Calculated properties

Compound & Space group & System & Method & Remark & Result \\
\hline
gaseous AsF2 & - & name: arsenic difluoride & binary-encounter-Bethe (BEB) theory on G0W0 levels//ωB97X-D3(BJ) & not checked against measurements & total electron-impact ionization cross section at 10 eV 0.0550 Å²; total electron-impact ionization cross section at 12 eV 0.221 Å²; total electron-impact ionization cross section at 15 eV 0.496 Å²; total electron-impact ionization cross section at 20 eV 1.47 Å²; total electron-impact ionization cross section at 30 eV 3.22 Å²; total electron-impact ionization cross section at 50 eV 4.90 Å² \\
alpha-quartz SiO2 & P3221 & Mg on Si's site next to interstitial Cu, charge +2, spin 3/2, about C1 symmetry, nucleus: O with 1 Si at 1.68 Å and 1 Mg at 1.93 Å, 3.18 Å from the atom with the most spin & hybrid DFT (HSE06) & - & isotropic ¹⁷O hyperfine coupling a -14.5 MHz; axial ¹⁷O hyperfine coupling b (A∥ = a + 2b) -42.7 MHz; quadrupole coupling eQVzz/h of ¹⁷O -14.5 MHz; field-gradient asymmetry η 0.42; net spin on the atom (in its Voronoi cell) 0.853 electrons; net s spin on the atom (in its PAW sphere) 0.012 electrons \\
β-trisilicon tetranitride & - & magnesium–titanium defect pair (Mg$_{\mathrm{Si}}$–Ti$_{\mathrm{Si}}$), ground-state structure at each charge state q & hybrid DFT (HSE06) & the supercell may bias an open shell's anisotropy; not checked against measurements & slope of the formation energy with tensile biaxial strain in the (001) plane (charge -1, Fermi level at the valence band top) -359 meV/%; slope of the formation energy with tensile strain under uniaxial stress along [100] (charge -1, Fermi level at the valence band top, minimum over orientations) -127 meV/%; slope of the formation energy with tensile strain under uniaxial stress along [100] (charge -1, Fermi level at the valence band top, maximum over orientations) -84 meV/% \\
H$_{2}$O on Al/Cu-terminated θ-CuAl$_{2}$(101) & - & - & r2SCAN+rVV10//rev-vdW-DF2 & the same calculation in rev-vdW-DF2 missed its lab check on binding energies & harmonic free energy of adsorption at 10 Pa (200 °C) 0.44 eV; harmonic free energy of adsorption at 10 Pa (300 °C) 0.66 eV; harmonic free energy of adsorption at 10 Pa (400 °C) 0.88 eV \\
monoclinic HfO$_{2}$(001) hydroxylated to 7.6 bridged OH groups/nm² & - & C atom (bonded to O and 2 C; one of 2 alike) of intact adsorbed acetylacetone (enol), coverage = 0.95/nm2 & r2SCAN ΔSCF on r2SCAN+rVV10 geometries & not checked against measurements; at best metastable, as a reacted form is lower & initial-state part of the C 1s shift (relative to C bonded to O and 2 C in gaseous Hacac, C-O 1.25 Å, C-C 1.43 to 1.50 Å) 0.89 eV \\
molybdenum hemicarbide (Mo$_{2}$C) & #60 & F bound to the Mo vacancy, 3 Mo and 1 C around the F atom, energy to form the vacancy counted, F$_{2}$ gas as the F source, removed Mo placed in a pure Mo reservoir & RPBE on rescaled r2SCAN geometries & not checked against measurements & solution energy (without zero-point energy) 1.18 eV; solution energy (with zero-point energy from r2SCAN) 1.21 eV \\
otherwise H-covered Ge(001)-2×1 & - & reaction SiH2CH3* + H* → SiH2* + CH4(g) (elimination from an adsorbed fragment; the group's CH3 leaves with the other site's H) at the two atoms of one dimer (Ge-SiH2CH3 and Ge-H), 2.56 nm² cell & transition-state theory on RPBE//r2SCAN+rVV10 & not checked against measurements & log10 of the rate constant of crossing the barrier in s⁻¹ (from the start of the path, 300 °C) -8.0; log10 of the rate constant of crossing the barrier in s⁻¹ (from the start of the path, 400 °C) -4.9; log10 of the rate constant of crossing the barrier in s⁻¹ (from the start of the path, 500 °C) -2.6 \\
InP & F-43m & O on P's site at the perfect screw dislocation, Burgers vector 1/2⟨110⟩, line along ⟨110⟩, core structure: glide set, reconstructed with a double period, one defect per 16.7 Å of line & DFT (r2SCAN) & this method missed its lab check in Si & binding energy to the dislocation (positive if they attract, Fermi level 0.25 eV above the valence band) 1.25 eV; binding energy to the dislocation (positive if they attract, Fermi level 0.93 eV above the valence band) 1.78 eV \\
Si nitride Si-N bond cleavage by HF$_{2}$⁻ (Si(OH)$_{3}$-NHSiH$_{3}$ cluster, aqueous phase) & - & 6 additional explicit water molecules, 1 M etchant, associative mechanism & ωB97M-V/SMD//B3LYP-D4 & this method missed its lab check; ωB97M-V's Si-N barriers are far below those from measured etch rates & gas-phase electronic part of the Gibbs energy barrier at 25 °C -10.8 kJ/mol; continuum solvation part of the Gibbs energy barrier at 25 °C -8.3 kJ/mol; zero-point part of the Gibbs energy barrier at 25 °C 17.6 kJ/mol; thermal enthalpy part of the Gibbs energy barrier at 25 °C -2.0 kJ/mol; entropic (-TΔS) part of the Gibbs energy barrier at 25 °C 57.8 kJ/mol \\
a free-standing (112) film of 8 cation layers cut from tetragonal (P42/nmc) ZrO2 & - & indexed on a 3.6 × 3.6 × 5.2 Å cell, with 1 × (3 O replaced by 2 N) on each face per 37 Å² cell & HSE06 on r2SCAN+rVV10 geometries & not checked against measurements; the bare film is only metastable; it may have no barrier to the lower form; only metastable & energy change from the bare film (per 3 O replaced by 2 N, taking up NH3 and giving off H2O, negative if favorable) 3.964 eV; change in ionisation energy from the bare film (from the bulk band edge, mean of both faces) -1.16 eV \\
amorphous In-Zn oxide (In:Zn = 1:2) & - & O atom (of a hydroxyl; neighbours Zn at 2.01 Å (which has 5 O), In at 2.16 Å (6 O); H at 0.971 Å; 0.97 Å from the defect) at interstitial H (charge -1; as a hydroxyl; nearest metals Zn at 2.2 Å, In at 2.5 Å, Zn at 2.5 Å, Zn at 2.6 Å and Zn at 2.7 Å) & r2SCAN ΔSCF & a learned potential made the glass; it may ionize in a larger cell; metals trap two of the electrons, and in HSE06 such forms are almost never as stable as charge +1; includes a lasting rearrangement of the glass; without the cell's charged background, about 0.2 eV higher per unit of positive charge & core-level O 1s binding-energy shift (relative to its element's mean in the defect-free film) 0.77 eV \\
hexagonal germanium(IV) oxide & - & nitrogen–nitrogen defect pair (N$_{\mathrm{O}}$–N$_{\mathrm{O}}$), ground-state structure at each charge state q & DD-r2SCAN & the pair may not be bound; not checked against measurements & lowest principal value of the elastic dipole (positive if it expands the crystal) (charge -2, Fermi level at the valence band top) -1.4 eV; middle principal value of the elastic dipole (positive if it expands the crystal) (charge -2, Fermi level at the valence band top) 1.0 eV; highest principal value of the elastic dipole (positive if it expands the crystal) (charge -2, Fermi level at the valence band top) 2.3 eV \\
the reaction Ti(HN(CH3)2)(N(CH3)2)2CpN* → Ti(N(CH3)2)2CpN* + HN(CH3)2* on N/Ti-terminated TiN(100) & - & - & harmonic transition-state theory on rev-vdW-DF2 & this method missed its lab check on barriers; only an estimate, as no saddle converged & log10 of the forward rate constant in s⁻¹ (200 °C) 9.4; log10 of the forward rate constant in s⁻¹ (300 °C) 9.9; log10 of the forward rate constant in s⁻¹ (400 °C) 10.3; log10 of the backward rate constant in s⁻¹ (300 °C, per site at unit coverages) 0.3 \\
Ga-Zn-O in the amorphous phase (Ga:Zn at. ratio 1:1) & - & Ga atom (bonded to 4 O; 3.92 Å from the defect) at an O vacancy (charge 0; the missing O was bonded to 2 Ga and 1 Zn; nearest metals Ga at 1.4 Å, Zn at 1.8 Å, Ga at 2.0 Å, Zn at 3.1 Å and Zn at 3.2 Å) & HSE06 on r2SCAN geometries & such values missed their lab check; a learned potential made the glass & quadrupole coupling C_Q of ⁷¹Ga -13.9 MHz \\
ZrSiO4 & I41/amd & La on Zr's site next to a vacancy of O, in its lowest form at each charge & DFT (r2SCAN) & the supercell may bias an open shell's anisotropy; not checked against measurements & slope of the formation energy with tensile biaxial strain in the (001) plane (charge -2, Fermi level at the valence band top) -187 meV/%; slope of the formation energy with tensile strain under uniaxial stress along [100] (charge -2, Fermi level at the valence band top, minimum over orientations) -129 meV/%; slope of the formation energy with tensile strain under uniaxial stress along [100] (charge -2, Fermi level at the valence band top, maximum over orientations) -50 meV/% \\
rutile titanium(IV) oxide & #136 & vanadium at the titanium position, defect charge 0, electron spin 1/2, point symmetry close to C_2v & hybrid DFT (HSE06) & its structure isn't quite that of the measured centre & net spin on all the O atoms -0.02 electrons; net spin on all the Ti atoms 0.04 electrons; net spin on all the V atoms 0.98 electrons \\